Simulation summary

orthorhombic TiSiGe [F222] was studied in PBEsol, where its mean density of states in a window of roughly ±0.2 eV centred on EF equals 0.365 states/eV per atom.
Within PBE, the (0001) facet of C40 TaSi2 [P6222] (11.0 Å film) is found to have a mean density of states in a window of roughly ±0.2 eV centred on EF of 0.741 states/eV per atom.